BaCa2CoF8 (P2/m) was studied in r²SCAN+U, where its electron density-of-states effective mass equals 28 m_0, its effective density of states in the conduction band at 300 K equals 3.8e+21 per cm³, its splitting between the lowest CB and the next like-spin CB equals 0.51 eV, its effective hole mass equals 37 m_0, its hole DOS mass mdh equals 19 m_0 and its valence band effective density of states Nv at 300 K equals 2e+21 per cm³.

Within r²SCAN+rVV10, C11H8Cl3HgN3O (P-1) is found to have an average Bader volume of Hg of 20.6 Å³, an average Bader volume of C of 9.4 Å³, an average Bader volume of O of 17.9 Å³, an average Bader volume of N of 14.1 Å³, an average Bader volume of H of 5.8 Å³ and an average Bader volume of Cl of 29.7 Å³.

Within r2SCAN meta-GGA, Ca12Pd6Bi (Im-3) is found to have a volume-normalised absorption cross-section of a small spherical particle in water over 400–700 nm of 31 μm²/μm³ and a volume-normalised absorption cross-section of a small spherical particle in water over 700–1350 nm of 9.0 μm²/μm³.

Pd12Au6In (R-3) was studied in r2SCAN meta-GGA, where its plasma frequency ωp equals 3.45 eV, its root-mean-square Fermi velocity equals 2.80 ×10⁵ m/s, its bulk resistivity × electron mean free path equals 16.4 ×10⁻¹⁶ Ω m², its minimum plasma energy ħω_p equals 2.99 eV, its largest intraband plasma frequency equals 4.21 eV and its best-axis ρλ equals 11.3 ×10⁻¹⁶ Ω m².

Mg2IrAg2 (I4/mmm) was studied in r2SCAN meta-GGA, where its Fermi-level density of states g(EF) in the presence of SOC equals 0.28 per eV per atom.

Fr2TiF6 (P-3m1) was studied in r²SCAN+U, where its Vzz(F) equals 4.92 ×10²¹ V/m² and its EFG asymmetry (F) equals 0.13.

Within r2SCAN meta-GGA, BaIr2As2 (I4/mmm) is found to have a modulus of rigidity (G) of 46.6 GPa, a Young modulus of 120 GPa, a Poisson's coefficient ν of 0.29, a density of 10.4 g/cm3, a bulk modulus of 90.6 GPa and a universal anisotropy factor AU of 1.2.

Ba2MgBiSb (Cmc21) was studied in r²SCAN+rVV10, where its ∂Eg/∂p equals -45.6 meV/GPa, its computed dE_g/d ln V equals 1.37 eV, its computed slope of the minimum direct gap vs. ln(V/V0) equals -1.69 eV and its bulk modulus equals 30.0 GPa.

Within r²SCAN+rVV10 shifted to the HSE06 gap, Tl2ZnSnCl6 (P1) is found to have a refractive index in the long-wavelength limit of 2.01, a high-frequency dielectric constant of 4.04, a refractive index at 589 nm of 2.09, a long-wavelength birefringence of 0.071, a Δn(589 nm) of 0.093 and a V-number of 18.

Tl3PrY2Te6 (C2/m) was studied in HSE06 hybrid DFT (remark: 4f levels left out), where its computed min. direct gap equals 1.69 eV, its computed Eg (with SOC) equals 0.87 eV and its computed smallest same-k valence-to-conduction gap with SOC equals 1.49 eV.

weberite-type La3TaO7 was studied in r2SCAN meta-GGA, where its r²SCAN energy gap without spin-orbit interaction equals 3.98 eV. In experiments on it, the band gap is 4.6 eV (orthorhombic weberite).

Within r2SCAN meta-GGA, YMgZr2Ir4 (R-3m) is found to have an average Bader volume of Y of 12.6 Å³, an average Bader volume of Mg of 5.2 Å³, an average Bader volume of Zr of 12.6 Å³ and an average Bader volume of Ir of 24.6 Å³.